First-principles data

We ran r²SCAN on the Mn 2p core level of Mn3Al10 (space group P63/mmc) (reference: ferromagnetic MnP, in space group 62) and found that its core-level binding energy referenced to the Fermi level is 638.27 eV, its ΔBE is -0.43 eV, its initial-state term of the binding energy shift ΔE_B is -0.67 eV and its final-state part of the XPS binding energy shift is 0.24 eV.